With HSE06, we obtain for Al2 Li2 S1 Se3 (space group Pm) (remark: doubtful: it includes the strain energy of another functional's geometry) an energy of mixing from LiAlS2 and LiAlSe2 in the R3m structure of -16.92 meV/atom.